crystal; system; functional; remark; ω_harm (lowest mode of the band) [1/cm]; highest harmonic normal-mode frequency within the band [1/cm]
α-cristobalite SiO2(101) surface with 4.9 single silanol groups per nm²; "band of the skeletal bend at CH bonded to two C and Ru (mixed with the antisymmetric Ru-C stretch of CH bonded to two C and Ru; the lower in wavenumber of 2 such; 2 modes per cell) at the reacting site before the step O-Ru(C5H5)* + H2O + H2O → O-Ru(OH)* + CpH + H2O (earlier: RuCp2 binds at O-H and loses Cp as CpH), 1.6 nm² supercell"; r2SCAN+rVV10; such values missed their lab check in r2SCAN+rVV10; 577; 587